When zincblende AlP ([111] axis strained by +2%, remaining dimensions unchanged) is calculated with DFT-PBEsol, the E_strain is 4.073 meV per atom and the σ (uniaxial, tension positive) is 3.223 GPa.
We ran PET-OMAD-S (machine-learned potential) on cubic CdF2 (+2.4% equibiaxial strain in (001)) and found that its E_strain is 8.731 meV per atom and its direction-averaged in-plane stress σip (positive for tension) is 4.390 GPa.
We ran DFT-r2SCAN on rhombohedral Sb (No. 166) (-1% equibiaxial strain in (10-10)) and found that its E_strain is 1.125 meV per atom and its direction-averaged in-plane stress σip (positive for tension) is -0.559 GPa.
We ran DFT (LDA) on zincblende BP (uniaxially strained by -1% along [111]) and found that its E_strain is 1.572 meV per atom and its σ (uniaxial, tension positive) is -4.320 GPa.
When trigonal ordered Ge0.25Si0.75 (No. 156) (-2% equibiaxial strain in (0001)) is calculated with Tersoff (force field), the E_strain is 11.01 meV per atom and the direction-averaged in-plane stress σip (positive for tension) is -4.372 GPa.
When fluorite-type AuGa2 (+3% equibiaxial strain in (001)) is calculated with DFT-PBEsol (remark: doubtful), the E_strain is 9.050 meV per atom.
We ran PET-MAD-S 1.6 (machine-learned potential) on TiSiC2 (P-4m2) (-2.4% biaxial strain in the (110) plane) and found that its E_strain is 10.37 meV per atom and its direction-averaged in-plane stress σip (positive for tension) is -6.108 GPa.
When tetragonal MgZn2O3 (No. 139) (uniaxially strained by -0.75% along [001]) is calculated with rigid-ion Morse (force field), the E_strain is 0.437 meV per atom and the σ (uniaxial, tension positive) is -2.018 GPa.
We ran DFT-PBE on trigonal AlB2N2P (No. 156) (-1.5% equibiaxial strain in (0001)) and found that its E_strain is 5.916 meV per atom and its direction-averaged in-plane stress σip (positive for tension) is -6.864 GPa.
We ran DFT-PBEsol on tetragonal HfSiC2 (No. 115) (uniaxially strained by -3% along [100]) and found that its E_strain is 10.42 meV per atom and its σ (uniaxial, tension positive) is -8.914 GPa.
We ran DFT-r2SCAN on tetragonal Al3BN2P2 (No. 115) (uniaxially strained by +2.4% along [001]) and found that its E_strain is 3.604 meV per atom and its σ (uniaxial, tension positive) is 3.949 GPa.
When ZnO (-0.8% equibiaxial strain in (0001)) is calculated with PET-MAD-S 1.6 (machine-learned potential), the E_strain is 1.061 meV per atom and the direction-averaged in-plane stress σip (positive for tension) is -1.812 GPa.